Calculated properties

- U2CeTl2S6 (space group C2/m, monoclinic): r2SCAN+rVV10 Tl 6s PDOS per atom integrated over occupied states 1.9, DOS-weighted average of E − EF over occupied Tl 6s states -5.44 eV, Tl 6p PDOS per atom integrated over occupied states 0.8, Ce 5d PDOS per atom integrated over occupied states 1.7, Ce 4f PDOS per atom integrated over occupied states 1.2, DOS-weighted average of E − EF over occupied Ce 4f states -0.60 eV